First-principles data

## RuAl(110) with 1.0 Cl per nm² on its terrace, etch step *RuCl + *Cl → RuCl2(g) (the Ru is an adatom, and takes Cl from the terrace), 1.00 nm² cell
r²SCAN+rVV10 results
remark: not checked against measurements; a higher saddle may lie on the way; a lower path may exist; r2SCAN+rVV10's magnetism here may be an artefact
activation barrier: 0.78 eV
reverse barrier (from the adsorbed products): 0.45 eV

## OH-terminated α-cristobalite SiO₂(101) with 4.9 single Si-OH groups per nm², band of the symmetric Si-C stretch of CH3 bonded to Si (mixed with the symmetric Si-O stretch of O bonded to two Si; one mode per cell) at the reacting site before the step O-SiMe3* + AlMe3 → O-AlMe2* + SiMe4 (earlier: SiMe3(NMe2) binds at O-H and loses NMe2 as HNMe2), in-plane cell area of 1.6 nm²
PBEsol results
remark: such values missed their lab check in r2SCAN+rVV10; less sure, as it couples to atoms that were held
harmonic wavenumber: 586 cm-1